DFT results

* GaSiSb (I41md): r2SCAN+rVV10 net spin moment 0.0 μ_B/atom
* Ni<sub>3</sub>O<sub>4</sub> (#74): r2SCAN+U net spin moment 0.0 μ_B/atom
* CaAg2WS4 (P3): r2SCAN net spin moment 0.0 μ_B/atom
* CoF<sub>3</sub> (#88): r2SCAN+U net spin moment 0.0 μ_B/atom
* GdIrO<sub>3</sub> (#44): r2SCAN (remark: the magnetic order is undecided) net spin moment 0.0 μ_B/atom
* Ge<sub>3</sub>Sn<sub>7</sub> (#139): r2SCAN net spin moment 0.0 μ_B/atom
* CoF<sub>7</sub>NiSc (#33): r2SCAN+U net spin moment 0.0 μ_B/atom
* Nd2TiVO6 (P2/c): r2SCAN (remark: 4f moments left out) net spin moment 0.0 μ_B/atom